Calculated properties

At the r²SCAN level, Bi1 I6 In1 Rb2 [No. 146] shows an effective mass of electrons of 0.26 m_0.
At the rVV10 level, an atomically thin sheet of ordered Ga0.5Al0.5Se0.5S0.5 [No. 156] (1L) (remark: doubtful) shows an effective mass of electrons of 0.50 m_0.
At the PBEsol level, CsPdBr3 [C2/c] shows an effective mass of electrons of 0.74 m_0.
According to r²SCAN+rVV10, Ba1 C1 F1 [No. 12] (remark: doubtful: the cell isn't fully relaxed) has an effective mass of electrons of 0.87 m_0.
According to MS0, Al1 O6 Ta1 Zr1 [No. 102] has an effective mass of electrons of 1.22 m_0.
At the HSE06 level, a sheet of CoO8Cl2 [R-3] (2 layers) (remark: doubtful) shows an effective mass of electrons of 9.25 m_0.
According to mTASK, Be1 Cd4 Se5 [No. 82] has an effective mass of electrons of 0.18 m_0.
According to PBEsol, Ca1 Nb1 O4 [No. 2] (remark: doubtful) has an effective mass of electrons of 2.29 m_0.
According to WC, N2 O1 Ta1 Y1 [No. 26] (remark: doubtful) has an effective mass of electrons of 1.05 m_0.
According to r²SCAN, HgZn2S3 [R3m] has an effective mass of electrons of 0.14 m_0.
According to r²SCAN, Au1 Cl4 K5 [No. 12] has an effective mass of electrons of 0.85 m_0.
According to PBEsol, Al1 As6 Ga7 In4 P6 [No. 1] has an effective mass of electrons of 0.07 m_0.